Simulation summary

wurtzite gallium nitride, complex of a N self-interstitial and an As-for-N substitution, μ_tot(q = +3) = 0 μB, μ_tot(q = +2) = 1 μB by DFT-HSE06 (remark: it has rearranged away from the named sites; one charge is never the lowest (negative U)) -> mass-weighted displacement ΔQ between charge states +3 and +2 12.68 amu^½ Å, ΔR_max between charge states +3 and +2 0.97 angstrom
monoclinic HfO2 (P21/c), Ba on Hf's site next to a vacancy of O, on the O site with 3 Hf neighbours at a mean 2.08 Å, net spin 0 μB at charge -2 and 1 μB at charge -3 by DFT-r2SCAN (remark: one charge would lose its carrier to a band) -> mass-weighted displacement ΔQ between charge states -2 and -3 2.07 amu^½ Å, ΔR_max between charge states -2 and -3 0.11 angstrom
bixbyite indium oxide (Ia3̄, no. 206), complex of an In vacancy defect and a F-for-O substitution, In site surrounded by 6 O atoms averaging 2.19 Å away, m_tot(q = +1) = 1 μB, m_tot(q = 0) = 0 μB by HISS (remark: one charge is never the lowest (negative U)) -> mass-weighted displacement ΔQ between charge states +1 and 0 3.43 amu^½ Å, ΔR_max between charge states +1 and 0 0.13 angstrom
α-alumina, W interstitial, μ_tot(q = 0) = 0 μB, μ_tot(q = -1) = 1 μB by DFT-HSE06 (remark: one charge is never the lowest (negative U)) -> mass-weighted displacement ΔQ between charge states 0 and -1 7.66 amu^½ Å, ΔR_max between charge states 0 and -1 1.29 angstrom
MgO (Fm-3m), N on O's site, net spin 1 μB at charge +2 and 2 μB at charge +1 by HISS (remark: one charge is never the lowest (negative U)) -> mass-weighted displacement ΔQ between charge states +2 and +1 4.85 amu^½ Å, ΔR_max between charge states +2 and +1 0.78 angstrom
HfZrO₄ (HZO) (Pc, no. 7), complex of the H interstitial and a W-for-Hf substitution, net spin moment: 2 μB for charge -1, 1 μB for charge -2, metastable defect configuration for charge -1 by DFT-r2SCAN -> mass-weighted displacement ΔQ between charge states -1 and -2 4.17 amu^½ Å, ΔR_max between charge states -1 and -2 0.45 angstrom
diamond (carbon), substitutional Pd atom, μ_tot(q = 0) = 2 μB, μ_tot(q = -1) = 3 μB by DFT-r2SCAN (remark: the spin is unsure) -> mass-weighted displacement ΔQ between charge states 0 and -1 1.01 amu^½ Å, ΔR_max between charge states 0 and -1 0.10 angstrom
alpha-quartz SiO2 (P3221), C on O's site next to F on O's site, net spin 0 μB at charge +1 and 1 μB at charge 0 by DFT-r2SCAN -> mass-weighted displacement ΔQ between charge states +1 and 0 2.33 amu^½ Å, ΔR_max between charge states +1 and 0 0.21 angstrom